formula	symmetry	case	method	remark	surface energy [J m⁻²]
IrMg2Si2	P4/mbm	(100)-oriented surface, 12.4 Å thick film	HSE06 hybrid DFT	doubtful: it includes the strain energy of another functional's geometry	1.8
InLa6Sn2	P-62m	(10-10)-oriented surface, 15.0 Å thick film	r2SCAN meta-GGA	-	0.9
Ag2AlSe4Sr	I222	(001)-oriented surface, 11.7 Å thick film	PET-OMAD-S (machine-learned potential)	-	0.3
TiPt2Zn2	C2/m	(001) surface, 4.4 Å film	PET-OMat-S (machine-learned potential)	-	1.3